Task: estimate the DFT (r2SCAN) result for an O atom (bonded to 1 Al at 1.78 Å and 2 Hf at 2.03 to 2.15 Å; bonded to the added Al; 1.7 Å into the amorphous HfO2 from the electrode's outer plane) at Al on Ta's site (in the electrode's outer plane) in a stack of amorphous HfO2 between TaN(001) electrodes with 4.8 more O per nm² (remark: one small model of the interface; the stack has a lower, rebuilt form).
Answer: Bader charge of O (ground state) -1.48 e and gain of electrons on the atom with a core hole (in the bands within about 1 eV of the Fermi level) 0.00

Task: estimate the DFT (r2SCAN) result for a pair made of an oxygen dopant on a carbon site and a nitrogen dopant on a carbon site in 4H-carborundum (4H polytype, charge -1, on the C site with 4 Si at 1.89 Å and the C site with 4 Si at 1.88 to 1.90 Å, atom: O with 2 Si at 1.64 to 1.66 Å, part of the defect).
Answer: Bader charge of O (ground state) -1.67 e

Task: estimate the r²SCAN on r²SCAN+rVV10 geometries result for an O atom (in CH5O3Si; bonded to 2 O) of the adsorbed product of the step O-SiH2Me* + O3 → O-SiHMe(OOOH)* (earlier: SiH3Me binds at O-H and loses H as H2) on (101)-oriented α-cristobalite SiO2 with a single-silanol surface concentration of 4.9 × 10¹⁴ cm⁻² (surface coverage 0.61 nm⁻²) (remark: the product may have lower forms; less sure, as electrons probably drifted into a level that the hole pulls down).
Answer: Bader charge of O (with the core hole, counting its charge) 0.05 e and adsorbate's gain of Bader electrons with the core hole (which overstates the charge transfer) 0.10

Task: estimate the r²SCAN on r²SCAN+rVV10 geometries result for an O atom (bonded to P, and to Zr of the surface) of intact adsorbed BuPO3H2 on hydroxylated (-111) face of monoclinic-phase ZrO2 bearing 4.5 bridging OH groups per square nanometer (surface coverage 0.75 nm⁻²) (remark: at best metastable, as a reacted form is lower).
Answer: Bader charge of O (ground state) -1.50 e, Bader charge of O (with the core hole, counting its charge) -0.86 e and adsorbate's gain of Bader electrons with the core hole (which overstates the charge transfer) 0.16